Computed values

r2SCAN+rVV10 run on orthorhombic Rb2PtS2 (001)/cubic BeSe (100) interface finished: interface dipole = -3.02 eV
r2SCAN+rVV10 run on orthorhombic NaAlF4 (010)/kesterite Cu2ZnSnS4 (100) interface finished: interface dipole = -0.115 eV
r2SCAN+rVV10 run on benitoite-type BaTiSi3O9 (0001)/hexagonal MoTe2 (0001) interface finished: interface dipole = -0.137 eV